## trigonal Lu2O2Te (space group P-3m1)
DFT (PBEsol) results
polycrystalline shear modulus in the Voigt-Reuss-Hill approximation: 66.19 GPa
VRH Young's modulus: 166.1 GPa
elastic constant C11: 188.1 GPa
elastic constant C12: 75.03 GPa
elastic constant C13: 69.74 GPa